1. tetragonal calcium lanthanum cobalt phosphide (CaLaCo<sub>4</sub>P<sub>4</sub>) (space group P4/mmm), neutral calcium monovacancy, 40-atom cell, chemical potentials of the pure elements: HSE06 (remark: doubtful: it includes the strain energy of another functional's geometry) energy of formation 3.67 eV
2. rhombohedral Sc<sub>4</sub>Pt<sub>2</sub>PdCu intermetallic (space group R-3m), neutral copper antisite on the palladium site, 32-atom cell, chemical potentials of the pure elements: r²SCAN energy of formation 1.21 eV
3. monoclinic zirconium titanium nickel silicide (Zr<sub>2</sub>Ti<sub>5</sub>NiSi<sub>8</sub>) (space group Pm), neutral zirconium monovacancy (5-fold site), 32-atom cell, chemical potentials of the pure elements: GAM (remark: doubtful: it includes the strain energy of another functional's geometry) energy of formation 5.66 eV
4. Mg2Cd3HgS6 (space group Cm), neutral S vacancy (next to 2 Cd, 1 Hg and 1 Mg), 36-atom cell, from the pure elements: PBEsol energy of formation 2.24 eV
5. monoclinic Pb<sub>4</sub>S<sub>4</sub>SeSn (space group C2/m), neutral tin interstitial, 30-atom cell, chemical potentials of the pure elements: r²SCAN+rVV10 energy of formation 2.76 eV
6. tetragonal strontium palladium tin antimonide (Sr<sub>2</sub>Pd<sub>4</sub>SnSb<sub>3</sub>) (space group P-4m2), neutral antimony monovacancy (5-fold site), 30-atom cell, chemical potentials of the pure elements: PBEsol energy of formation 3.05 eV
7. LiAg3Br4 (space group I-42m), neutral Ag vacancy (site 2 of 2), 32-atom cell, from the pure elements: PBEsol energy of formation 0.78 eV
8. tetragonal Ti<sub>4</sub>Fe<sub>5</sub>Al intermetallic (space group P4/mmm), neutral titanium monovacancy (14-fold site), 40-atom cell, chemical potentials of the pure elements: PBEsol energy of formation 5.02 eV
9. tetragonal hafnium zirconium titanium arsenide (HfZrTi<sub>2</sub>As<sub>2</sub>) (space group I4mm), neutral hafnium monovacancy, 30-atom cell, chemical potentials of the pure elements: PET-OMat-S (machine-learned potential) energy of formation 2.41 eV
10. cubic neptunium nitride (NpN) (space group Fm-3m), neutral neptunium monovacancy, 32-atom supercell, N-rich conditions: PET-OMat-S (machine-learned potential) energy of formation 0.65 eV
11. ZnPVO5 (space group C2/c), neutral P vacancy, 32-atom cell, from the pure elements: PBEsol energy of formation 2.70 eV
12. triclinic In<sub>5</sub>Sb<sub>3</sub>SnTe (space group P1), neutral antimony monovacancy (site 1 of 3), 30-atom cell, chemical potentials of the pure elements: HSE06 (remark: doubtful: it includes the strain energy of another functional's geometry) energy of formation 2.46 eV
13. ScRh3C (space group Pm-3m), neutral Rh-on-Sc antisite, 35-atom cell, from the pure elements: r²SCAN energy of formation 4.67 eV
14. orthorhombic zirconium molybdenum silicide (Zr<sub>2</sub>MoSi<sub>6</sub>) (space group C222), neutral molybdenum antisite on the silicon site (next to 1 Mo, 5 Si and 4 Zr), 36-atom cell, chemical potentials of the pure elements: LDA (remark: doubtful: it includes the strain energy of another functional's geometry) energy of formation 2.39 eV
15. Nb2 S1 Se1 Te2 (space group P3m1), neutral missing Se atom (VSe), 24-atom cell, chemical potentials of the pure elements: r²SCAN+rVV10 (remark: doubtful: it includes the strain energy of another functional's geometry) energy of formation 2.57 eV
16. Pd12Au3Sb (space group P4/mmm), neutral Pd vacancy (site 4 of 5), 32-atom cell, from the pure elements: PBEsol energy of formation 1.26 eV
17. monoclinic Hf<sub>5</sub>Se<sub>7</sub>Te<sub>3</sub> (space group Cm), neutral tellurium interstitial, 30-atom cell, chemical potentials of the pure elements: PET-OMAD-S+D3(BJ) (machine-learned potential) energy of formation 2.58 eV
18. tetragonal calcium platinum phosphide (CaPt<sub>4</sub>P<sub>2</sub>) (space group P4<sub>2</sub>/mnm), neutral phosphorus monovacancy, 28-atom cell, chemical potentials of the pure elements: HSE06 (remark: doubtful: it includes the strain energy of another functional's geometry) energy of formation 1.69 eV
19. tetragonal MgPt<sub>6</sub>Sn intermetallic (space group P4/mmm), neutral magnesium monovacancy, 32-atom cell, chemical potentials of the pure elements: r²SCAN+SOC energy of formation 3.54 eV
20. rhombohedral LaPd<sub>4</sub>ZnAl<sub>2</sub> intermetallic (space group R-3m), neutral zinc antisite on the aluminum site, 32-atom cell, chemical potentials of the pure elements: PBEsol energy of formation 0.76 eV
21. rhombohedral Hf<sub>6</sub>NO (space group R-3), neutral hafnium monovacancy, 32-atom cell, chemical potentials of the pure elements: OFR2 (remark: doubtful: it includes the strain energy of another functional's geometry) energy of formation 3.60 eV
22. triclinic AlAs<sub>3</sub>In<sub>5</sub>P<sub>3</sub> (space group P1), neutral phosphorus interstitial, 24-atom cell, chemical potentials of the pure elements: PBEsol energy of formation 2.09 eV
23. rhombohedral B<sub>2</sub>O<sub>6</sub>PbRa (space group R-3), neutral interstitial copper, 30-atom cell, chemical potentials of the pure elements: r²SCAN+rVV10 (remark: doubtful: it includes the strain energy of another functional's geometry) energy of formation 1.47 eV
24. tetragonal Sc<sub>2</sub>Pd<sub>2</sub>Pb intermetallic (space group P4/mbm), neutral lead monovacancy, 30-atom cell, chemical potentials of the pure elements: HSE06 (remark: doubtful: it includes the strain energy of another functional's geometry) energy of formation 2.35 eV
25. hexagonal PdAg<sub>15</sub> intermetallic (space group P-6m2), neutral silver interstitial, 32-atom supercell, Ag-rich conditions: rMS-RPBEl (remark: doubtful: it includes the strain energy of another functional's geometry) energy of formation 3.51 eV
26. monoclinic NbS<sub>3</sub>SeW (space group Pm), neutral tungsten monovacancy, 36-atom cell, chemical potentials of the pure elements: r²SCAN+D3(BJ) energy of formation 5.55 eV
27. Y2AuZn (space group P4/mmm), neutral Y-on-Zn antisite, 32-atom cell, from the pure elements: r²SCAN energy of formation 2.26 eV
28. trigonal lanthanum gallium germanide (LaGa<sub>2</sub>Ge<sub>2</sub>) (space group P-3m1), neutral gallium monovacancy, 30-atom cell, chemical potentials of the pure elements: PET-OMat-S (machine-learned potential) energy of formation 1.11 eV
29. monoclinic NiCu<sub>3</sub> intermetallic (space group C2/m), neutral copper monovacancy (site 3 of 3), 32-atom supercell, Cu-rich conditions: r²SCAN energy of formation 1.44 eV
30. tetragonal MnIr<sub>2</sub>Co intermetallic (space group P4/mmm), neutral manganese monovacancy, 32-atom cell, chemical potentials of the pure elements: PET-OMat-S (machine-learned potential) energy of formation 2.44 eV
31. orthorhombic barium tin telluride (BaSn<sub>2</sub>Te<sub>3</sub>) (space group Pmc2<sub>1</sub>), neutral tellurium interstitial, 24-atom cell, chemical potentials of the pure elements: MS1 (remark: doubtful: it includes the strain energy of another functional's geometry) energy of formation 0.86 eV
32. YAl (space group Pm-3m), neutral Al vacancy, 32-atom cell, Al-rich: LDA (remark: doubtful: it includes the strain energy of another functional's geometry) energy of formation 1.53 eV